First-principles data

1. iron scandium fluoride (Fe₂ScF₉) (space group P-3m1): r²SCAN+U distance to the next valence band of its spin 0.00 eV
2. C₈H₅ClN₂O₂ (space group P2₁/c): r²SCAN+rVV10 shifted to the HSE06 gap refractive index at 589 nm (at 16° from a) 1.62, refractive index at 589 nm (along b) 2.06, refractive index at 589 nm (at 20° from c) 2.23
3. BaYSi2 (space group Cmcm): r²SCAN magnetic moment 0.0 μB per atom
4. indium hafnium fluoride (In₂HfF₆) (space group C2/m): HSE calculated least direct gap 3.74 eV, calculated band gap with spin-orbit coupling 3.23 eV, calculated least direct gap with spin-orbit coupling 3.72 eV
5. Ba2SrPuO6 (space group P21/c): r²SCAN+U quadrupole coupling size (Sr) 11.5 MHz, highest NQR line (Sr) 1.89 MHz
6. CaFeTi(PO₄)₃ (space group R3c): r²SCAN+U electrons per atom (filled shells, O 2p) 5.1, band centre from the valence band top (filled shells, O 2p) -3.02 eV
7. strontium palladium fluoride (SrPdF₅) (space group C2/c): HSE calculated least direct gap 3.07 eV
8. Nd₇S₆Cl₉ (space group P2/c): r²SCAN+rVV10 shifted to the HSE06 gap (remark: 4f levels left out) onset of direct absorption at 1 per μm 3.29 eV, calculated onset above band gap 0.31 eV, onset of direct absorption at 10 per μm 4.18 eV, direct absorption at 589 nm 0.00 per μm, efficiency of an ideal solar cell 0.5 μm thick by direct absorption 2.0 %